DFT results

Crystal  System  Functional  Remark  O 1s BE shift (initial state only) vs. mean O BE of the defect-free film [eV]  O 1s binding energy shift without final-state effects, relative to the same atom in the absence of the defect [eV]
amorphous InGaZnO₄ quenched at 270 K/ps  O atom (bonded to 3 Ga; to 1 In and 3 Ga without the defect; 2.44 Å from the defect) at an O vacancy (charge +2; the missing O was bonded to 1 In and 2 Ga; nearest metals Ga at 2.1 Å, In at 2.2 Å, Ga at 2.4 Å, Zn at 3.0 Å and Ga at 3.0 Å)  r²SCAN  not checked against measurements; a learned potential made the glass; includes a lasting rearrangement of the glass; without the cell's charged background, about 0.2 eV higher per unit of positive charge; with the core hole its sign may differ  0.12  0.03